Relaxed structures from a DFT study of Ge on In's site at the perfect screw dislocation in InP (F-43m)

They can include metastable forms and reference structures, such as a clean host or a free molecule. Learned potentials proposed many of the starting structures, and made any amorphous part.

The defect in the dipole's cell (GeIn287P288, charge -1), relaxed in r2SCAN:
576
Lattice="22.1075 -20.4519 2.0873 21.4886 20.4519 -2.0897 0 0 16.707" pbc="T T T"
In 31.323 10.641 -1.005
P 14.396 9.727 -0.799
P 28.896 9.853 -0.776
In 14.392 7.172 -0.709
P 26.484 6.443 -0.601
P 21.652 9.803 -0.566
In 16.806 10.589 -0.638
In 24.061 10.676 -0.606
P 16.808 13.143 -0.6
In 26.464 14.107 -0.626
P 19.253 6.372 -0.545
In 21.661 7.246 -0.523
P 24.055 13.234 -0.531
In 19.21 14.021 -0.505
In 19.283 3.82 -0.386
P 19.19 16.573 -0.332
In 21.584 17.461 -0.312
In 42.369 0.412 0.048
P 21.492 20.006 0
P 39.991 -0.487 0.052
In 6.025 0.498 0.116
In 31.109 0.599 0.06
In 14.701 -3.077 0.414
P 5.919 3.038 0.423
In 29.134 -2.963 0.466
In 37.405 3.73 0.48
P 12.349 -4.049 0.743
P 35.003 2.803 0.656
In 8.327 3.854 0.68
P 31.633 -7.233 0.831
In 12.288 -6.568 0.828
P 8.331 6.421 0.781
In 32.556 7.21 0.942
P 10.751 9.785 1.01
P 32.551 9.776 1.045
In 10.748 7.222 1.125
P 9.84 -7.25 1.196
In 34.044 -6.417 1.199
P 34.04 -3.854 1.226
In 13.171 10.609 1.249
In 30.122 3.939 1.349
P 30.118 6.474 1.274
In 27.695 10.699 1.344
P 13.231 2.891 1.376
P 15.616 6.34 1.416
P 27.699 13.263 1.428
P 11.15 -0.614 1.523
In 18.027 7.203 1.526
In 25.282 7.282 1.499
P 18.021 9.759 1.467
P 25.28 9.841 1.473
In 20.428 10.633 1.523
In 15.579 14.009 1.469
In 36.444 -3.032 1.636
In 7.344 -2.878 1.574
P 27.725 3.03 1.605
In 15.628 3.782 1.578
P 22.875 6.405 1.574
P 20.419 13.188 1.583
In 22.824 14.063 1.576
P 4.947 -3.786 1.656
P 20.496 2.964 1.734
In 22.896 3.849 1.728
P 22.793 16.615 1.758
In 27.687 0.473 1.911
P 25.327 -0.417 2.046
In 13.459 0.383 2.002
P 18.201 -0.47 2.11
P 36.236 -0.51 2.067
In 20.594 0.419 2.061
In 38.661 0.36 2.124
In 2.379 0.455 2.097
P 7.239 -0.356 2.181
P 20.804 -17.49 2.427
In 23.203 -16.602 2.426
P 23.108 -3.835 2.381
In 18.284 -3.02 2.383
In 25.515 -2.951 2.432
P 15.885 -3.9 2.527
P 38.634 2.906 2.537
In 4.718 3.881 2.528
P 23.179 -14.047 2.573
In 18.321 -13.272 2.62
In 25.586 -13.176 2.647
In 20.734 -9.829 2.618
P 20.73 -7.27 2.558
In 23.138 -6.389 2.562
P 30.444 -3.79 2.611
P 15.911 -14.153 2.729
P 18.325 -10.709 2.676
P 25.586 -10.617 2.668
P 27.996 -7.185 2.7
In 15.894 -6.457 2.671
In 11.039 -3.021 2.702
In 27.994 -9.739 2.805
P 9.553 3.127 2.84
In 13.486 -9.871 2.899
P 13.49 -7.313 2.93
In 30.42 -6.34 2.872
Ge 31.234 0.568 2.867
In 33.774 3.69 2.854
P 33.757 6.277 2.971
In 9.486 0.591 3.092
In 31.335 10.653 3.173
P 35.279 -7.29 3.302
In 8.63 -6.335 3.33
In 32.827 -2.914 3.263
P 11.985 6.353 3.265
P 31.335 2.905 3.357
In 11.988 3.781 3.388
In 28.916 7.271 3.408
P 14.383 9.77 3.379
P 28.912 9.834 3.406
P 8.667 -3.76 3.525
In 14.393 7.208 3.47
In 16.798 10.614 3.538
In 26.46 14.097 3.544
P 19.244 6.356 3.631
P 26.5 6.432 3.577
P 21.647 9.794 3.609
In 24.055 10.667 3.573
P 16.788 13.169 3.574
P 24.052 13.225 3.643
P 37.672 -3.895 3.714
P 16.853 2.918 3.714
In 26.528 3.874 3.698
In 21.65 7.237 3.653
In 19.194 14.038 3.674
In 40.066 -3.02 3.849
In 3.702 -2.95 3.789
P 24.125 3.001 3.825
In 19.262 3.799 3.793
P 19.163 16.591 3.848
P 29.164 -0.274 3.89
In 21.562 17.472 3.869
P 39.978 -0.474 4.146
In 16.894 0.381 4.132
In 24.208 0.455 4.14
P 14.455 -0.491 4.248
P 3.535 -0.415 4.175
P 21.823 -0.443 4.155
In 42.366 0.414 4.186
P 21.458 20.018 4.18
P 32.629 -0.603 4.267
In 35.008 0.311 4.297
In 5.906 0.458 4.256
P 24.426 -17.45 4.494
In 19.552 -16.66 4.536
P 19.503 -3.879 4.478
In 21.903 -2.99 4.451
In 19.519 -6.434 4.644
P 26.812 -3.732 4.551
In 14.635 -3.037 4.588
In 29.252 -2.832 4.605
P 5.945 3.022 4.6
P 19.548 -14.097 4.692
P 26.806 -14.015 4.74
In 21.955 -13.211 4.667
P 21.962 -10.649 4.707
In 24.374 -9.763 4.743
P 17.115 -7.317 4.742
P 24.384 -7.199 4.666
In 37.384 3.738 4.68
In 17.109 -9.877 4.779
In 26.799 -6.302 4.757
In 14.689 -13.325 4.858
In 29.214 -13.155 4.922
P 14.704 -10.76 4.94
P 29.217 -10.599 4.909
P 12.195 -3.785 4.892
P 34.984 2.854 4.897
In 8.327 3.972 4.9
P 31.644 -7.216 5.01
In 12.232 -6.381 4.997
P 8.319 6.506 4.969
In 31.638 -9.773 5.139
In 32.554 7.173 5.118
P 32.548 9.748 5.212
P 10.753 9.81 5.185
In 10.757 7.248 5.297
P 9.835 -7.228 5.376
In 34.071 -6.419 5.368
P 34.073 -3.894 5.383
P 30.149 6.329 5.429
In 13.166 10.645 5.443
In 27.686 10.692 5.508
P 13.212 2.828 5.585
In 30.174 3.737 5.576
P 15.608 6.317 5.582
P 18.019 9.756 5.632
P 25.276 9.826 5.646
P 27.68 13.249 5.603
In 7.366 -2.923 5.723
P 22.872 6.403 5.746
In 18.018 7.197 5.698
In 25.282 7.266 5.671
In 20.427 10.633 5.695
P 20.423 13.191 5.749
In 15.571 14.018 5.66
In 22.829 14.07 5.746
P 4.954 -3.801 5.823
In 36.449 -3.028 5.807
P 27.732 3.025 5.797
In 15.612 3.752 5.762
P 20.501 2.963 5.901
In 22.903 3.849 5.893
P 22.806 16.626 5.92
In 9.46 0.555 6.044
In 27.948 0.496 6.074
P 18.198 -0.483 6.199
P 25.506 -0.386 6.207
In 20.583 0.415 6.188
P 36.43 -0.509 6.254
P 7.122 -0.415 6.306
In 38.784 0.37 6.276
In 2.362 0.456 6.306
In 13.351 0.345 6.432
In 18.27 -3.028 6.537
P 20.796 -17.49 6.593
In 23.195 -16.605 6.592
P 23.142 -3.819 6.56
In 25.553 -2.926 6.601
P 23.185 -14.047 6.743
P 20.742 -7.259 6.739
In 23.153 -6.377 6.738
P 15.874 -3.916 6.657
P 38.664 2.913 6.707
In 4.712 3.881 6.676
In 18.319 -13.264 6.799
In 25.591 -13.166 6.821
P 25.594 -10.607 6.841
In 20.739 -9.82 6.796
In 15.889 -6.472 6.827
P 30.469 -3.732 6.817
P 15.913 -14.143 6.924
P 18.33 -10.7 6.86
P 28.013 -7.174 6.873
In 13.478 -9.884 7.033
In 28.007 -9.736 6.972
P 13.477 -7.322 7.024
In 30.43 -6.292 7.039
P 9.542 2.991 6.967
In 11.042 -3.132 7.132
In 33.734 3.72 7.103
P 33.77 6.312 7.168
P 33.054 -0.421 7.272
In 31.325 10.628 7.34
In 32.888 -2.911 7.427
P 11.97 6.348 7.432
P 35.26 -7.248 7.518
In 8.608 -6.359 7.517
In 11.94 3.782 7.537
In 28.918 7.251 7.519
P 14.394 9.738 7.533
P 11.148 -0.615 7.611
In 14.391 7.182 7.635
P 28.904 9.814 7.554
P 8.615 -3.799 7.736
P 31.343 2.935 7.684
P 26.503 6.414 7.744
In 16.803 10.599 7.709
In 24.061 10.675 7.743
P 16.803 13.153 7.741
In 26.463 14.107 7.721
P 19.253 6.374 7.804
In 21.66 7.246 7.828
P 21.651 9.803 7.783
P 24.054 13.234 7.818
In 19.205 14.028 7.845
P 37.652 -3.886 7.913
P 16.885 2.931 7.89
In 26.527 3.855 7.902
In 40.047 -3.014 8.043
In 3.718 -2.936 7.954
P 24.116 2.997 7.994
In 19.282 3.822 7.96
P 19.186 16.581 8.01
In 21.581 17.466 8.037
In 24.205 0.447 8.245
P 3.621 -0.397 8.347
P 21.797 -0.434 8.303
P 28.976 -0.396 8.281
In 17.099 0.403 8.297
P 21.487 20.012 8.336
P 14.768 -0.537 8.395
P 39.96 -0.469 8.374
In 35.123 0.293 8.436
In 42.346 0.415 8.385
In 6.02 0.5 8.466
P 19.487 -3.864 8.645
In 21.893 -2.981 8.612
P 24.417 -17.445 8.667
In 19.566 -16.646 8.71
P 26.764 -3.793 8.741
In 21.963 -13.212 8.838
P 24.37 -7.221 8.844
In 19.512 -6.422 8.816
In 14.699 -3.079 8.763
In 29.18 -2.907 8.82
In 31.331 0.491 8.774
P 5.917 3.039 8.772
In 37.414 3.758 8.842
P 19.558 -14.089 8.865
P 26.808 -14.012 8.915
P 21.963 -10.654 8.881
In 24.372 -9.778 8.919
P 17.103 -7.294 8.919
In 26.782 -6.345 8.933
In 14.688 -13.277 9.039
In 17.104 -9.857 8.956
In 8.325 3.855 9.031
In 29.209 -13.132 9.129
P 14.689 -10.706 9.118
P 29.218 -10.578 9.096
P 12.348 -4.053 9.093
P 35.035 2.851 9.078
P 8.33 6.421 9.13
P 31.64 -7.19 9.189
In 12.286 -6.573 9.177
In 31.643 -9.757 9.319
In 32.56 7.222 9.291
P 10.752 9.784 9.355
P 32.554 9.789 9.397
P 9.839 -7.261 9.543
In 10.747 7.221 9.474
In 34.039 -6.337 9.578
P 30.117 6.503 9.622
In 13.177 10.592 9.592
P 34.003 -3.762 9.666
P 13.23 2.889 9.725
In 30.135 3.968 9.704
In 27.7 10.689 9.672
P 15.616 6.338 9.758
In 25.29 7.274 9.835
P 18.021 9.759 9.812
P 25.284 9.834 9.816
P 27.7 13.255 9.769
In 15.591 13.99 9.828
In 7.342 -2.878 9.923
P 11.15 -0.616 9.874
In 15.627 3.78 9.925
P 22.879 6.402 9.918
In 18.026 7.202 9.875
In 20.429 10.632 9.872
P 20.421 13.188 9.929
In 22.825 14.064 9.925
P 4.945 -3.785 10.004
In 36.434 -3.044 10.017
P 27.746 3.018 9.988
P 20.495 2.964 10.078
In 22.898 3.844 10.067
P 22.794 16.617 10.104
In 27.707 0.451 10.303
P 25.331 -0.417 10.397
In 13.459 0.381 10.351
In 20.598 0.418 10.386
In 2.377 0.456 10.444
P 18.203 -0.468 10.45
P 36.356 -0.512 10.501
P 7.237 -0.357 10.531
In 38.747 0.389 10.502
P 23.105 -3.836 10.729
In 18.285 -3.017 10.728
P 20.803 -17.486 10.77
In 23.202 -16.6 10.773
In 25.509 -2.952 10.775
P 23.182 -14.044 10.922
P 20.732 -7.265 10.908
In 23.139 -6.389 10.91
P 15.886 -3.895 10.876
P 38.668 2.931 10.888
In 4.716 3.878 10.879
In 18.334 -13.257 10.971
In 25.59 -13.172 10.997
P 18.332 -10.696 11.028
P 25.594 -10.611 11.02
In 20.74 -9.823 10.968
In 15.896 -6.451 11.02
P 30.463 -3.732 11.033
P 15.929 -14.126 11.088
P 28.011 -7.169 11.06
In 11.039 -3.023 11.052
In 13.488 -9.861 11.249
In 28.002 -9.728 11.157
In 30.434 -6.305 11.236
P 9.552 3.124 11.19
In 33.795 3.792 11.224
P 13.492 -7.304 11.281
P 33.785 6.361 11.338
In 9.485 0.588 11.443
In 31.335 10.669 11.521
P 35.294 -7.31 11.637
In 31.229 0.639 11.619
P 11.985 6.345 11.614
In 8.63 -6.337 11.676
In 11.988 3.775 11.739
In 28.9 7.31 11.742
P 14.391 9.748 11.721
In 32.842 -2.974 11.84
P 31.348 3.182 11.796
In 14.398 7.19 11.819
P 28.907 9.866 11.752
P 8.666 -3.761 11.874
P 26.494 6.442 11.925
In 16.804 10.597 11.89
In 24.059 10.666 11.917
P 16.803 13.151 11.928
In 26.464 14.092 11.89
In 26.512 3.884 12.046
P 19.244 6.355 11.98
In 21.653 7.234 12
P 21.649 9.792 11.958
P 24.054 13.224 11.991
In 19.206 14.027 12.028
P 37.699 -3.913 12.069
In 3.705 -2.95 12.139
P 16.851 2.919 12.063
In 19.261 3.797 12.14
In 40.088 -3.023 12.206
P 24.11 3.007 12.173
P 19.182 16.581 12.2
In 21.577 17.469 12.223
P 28.977 -0.352 12.418
P 40.033 -0.477 12.519
P 3.533 -0.415 12.524
P 21.79 -0.446 12.495
In 16.897 0.382 12.478
In 42.411 0.417 12.547
In 24.161 0.46 12.463
P 21.478 20.014 12.546
P 14.457 -0.488 12.598
In 5.905 0.456 12.606
In 35.245 0.378 12.666
P 24.424 -17.449 12.843
P 19.494 -3.875 12.827
In 21.891 -2.991 12.796
In 19.581 -16.646 12.889
P 26.736 -3.783 12.915
In 14.636 -3.034 12.939
P 19.559 -14.087 13.044
In 21.964 -13.211 13.019
P 24.361 -7.219 13.019
In 19.521 -6.429 12.994
In 29.136 -2.872 12.99
P 5.942 3.018 12.952
In 37.436 3.774 13.025
P 26.803 -14.018 13.092
P 21.959 -10.651 13.059
In 17.122 -9.858 13.131
In 24.369 -9.778 13.095
P 17.118 -7.302 13.094
In 26.771 -6.34 13.113
P 32.914 -0.585 13.131
In 14.715 -13.279 13.208
P 12.196 -3.777 13.244
P 35.035 2.898 13.236
In 29.211 -13.165 13.273
P 14.718 -10.723 13.295
P 29.212 -10.61 13.262
In 12.234 -6.372 13.348
In 8.324 3.964 13.253
P 8.315 6.496 13.322
P 31.642 -7.244 13.366
In 31.635 -9.801 13.49
In 32.545 7.22 13.466
P 10.755 9.786 13.536
In 10.755 7.228 13.65
P 32.548 9.786 13.57
P 9.836 -7.214 13.728
In 34.09 -6.549 13.731
P 34.15 -4.029 13.791
P 30.112 6.466 13.812
In 13.18 10.583 13.799
P 13.213 2.827 13.94
In 30.097 3.91 13.908
P 15.609 6.313 13.94
In 27.683 10.702 13.865
In 25.276 7.278 14.018
P 18.022 9.749 13.989
P 25.274 9.836 13.998
In 20.431 10.626 14.048
P 27.68 13.258 13.959
In 15.589 13.985 14.017
In 7.367 -2.924 14.075
In 15.614 3.748 14.117
P 22.869 6.406 14.099
In 18.021 7.189 14.052
P 20.429 13.184 14.106
In 22.835 14.065 14.1
P 4.955 -3.804 14.173
In 36.504 -3.084 14.174
P 27.7 3.05 14.157
In 22.892 3.851 14.245
P 20.492 2.964 14.254
P 22.812 16.621 14.278
In 27.738 0.503 14.435
In 9.46 0.552 14.396
In 20.571 0.416 14.539
P 36.558 -0.552 14.604
P 18.189 -0.482 14.554
P 25.357 -0.4 14.575
P 7.121 -0.416 14.658
In 38.891 0.387 14.659
In 2.377 0.454 14.666
In 13.356 0.344 14.787
P 20.812 -17.488 14.948
In 23.208 -16.605 14.949
P 23.101 -3.832 14.915
In 18.269 -3.026 14.892
P 15.872 -3.91 15.011
In 25.5 -2.938 14.957
In 4.714 3.876 15.033
P 23.185 -14.049 15.099
In 20.74 -9.821 15.15
P 20.73 -7.263 15.093
In 23.138 -6.387 15.092
P 38.686 2.919 15.059
In 18.338 -13.252 15.152
In 25.591 -13.176 15.177
P 18.333 -10.692 15.213
P 25.584 -10.62 15.196
P 27.988 -7.207 15.228
In 15.892 -6.465 15.181
P 30.404 -3.805 15.163
P 15.93 -14.117 15.275
In 27.997 -9.764 15.329
P 9.542 2.988 15.322
In 13.482 -9.865 15.387
P 13.479 -7.306 15.379
In 30.407 -6.362 15.398
P 32.938 -0.619 15.402
In 33.75 3.765 15.405
In 11.044 -3.129 15.487
P 33.764 6.338 15.508
In 32.838 -3.156 15.76
P 11.97 6.343 15.79
P 35.291 -7.322 15.874
In 8.609 -6.354 15.872
In 11.94 3.778 15.893
In 28.89 7.302 15.914
P 11.15 -0.613 15.967
P 31.323 3.033 15.954
P 8.616 -3.794 16.091
In 26.494 3.89 16.244
P 37.688 -3.919 16.276
In 3.723 -2.94 16.31
P 16.885 2.932 16.25
In 40.075 -3.027 16.396
P 24.096 3.005 16.354
P 28.832 -0.461 16.56
In 35.159 0.297 16.587
In 24.143 0.456 16.631
P 3.627 -0.401 16.709
P 21.754 -0.439 16.673
In 17.102 0.404 16.659
P 14.77 -0.535 16.754
P 24.42 -17.448 17.027
P 19.476 -3.868 17.004
In 21.879 -2.985 16.977
In 19.591 -16.641 17.068
P 26.72 -3.813 17.083
P 19.561 -14.087 17.222
In 21.966 -13.214 17.195
P 21.957 -10.658 17.237
P 24.353 -7.232 17.197
In 19.508 -6.425 17.173
P 26.805 -14.018 17.272
In 17.105 -9.857 17.311
In 24.365 -9.786 17.274
P 17.099 -7.296 17.275
In 26.762 -6.364 17.287
In 14.693 -13.271 17.387
In 29.207 -13.146 17.485
P 14.689 -10.703 17.471
P 29.212 -10.594 17.453
In 31.641 -9.792 17.672
